First-principles data

Na2CoO3 (space group C2/m) | r²SCAN+U | average volume per atom: 10.1 Å³ per atom